Calculated properties

We ran r²SCAN on the Y3GeTe2(100) surface in Immm, orthorhombic (film thickness 4.2 Å) and found that its γ_surf is 0.93 J m-2.
When Se substituting for Te in Sc2GeTe in R3m (1 in 7) is calculated with r²SCAN, the length of lattice vector a is 3.985 Å, the unit-cell parameter c is 20.35 Å, the average of the 6 shortest interatomic distances from the doping site is 2.933 Å and the volume change per atom is -1.331 %.
We ran r²SCAN on a B substitutional on O in cubic MgO2 (6.25% B substitution) and found that its total magnetic moment per cell is 1 Bohr magnetons and its largest on-site spin moment is 0.124 Bohr magnetons.
We ran GGA-PBEsol on the CdTe(100) surface in Pnma, orthorhombic (film thickness 14.1 Å) and found that its γ_surf is 0.12 J m-2.
We ran HSE on a Sn substitutional on Ge in Ag2GeS3 in Cmc21, orthorhombic (1-in-6 replacement) and found that its substitutional energy is -0.01 eV.
When the LiFeSn2O6(001) surface in C2/c, monoclinic (film thickness 11.0 Å) is calculated with r²SCAN (remark: not the ground state), the VBM depth below vacuum is 6.78 eV.
We ran HSE06+D3 on a sheet of CaBi2S4 in R-3m (2 layers) and found that its cleavage energy is 0.22 J m-2.
We ran mBEEF on VSnS2Se2 in P-3m1 and found that its DOS within ~0.4 eV of EF is 0.279 states/eV per atom, its near-EF spin polarization is 82.67 % and its largest on-site spin moment is 1.573 Bohr magnetons.